{"formula": "RbCuZnS₂", "sg": "I4̄m2, #119", "xc": "r2SCAN meta-GGA", "calculated minimum direct band gap [eV]": 1.64}
{"formula": "delafossite-type CuNbN₂", "xc": "HSE06 hybrid DFT", "calculated minimum direct band gap [eV]": 1.56, "ρ_calc [g/cm³]": 6.21}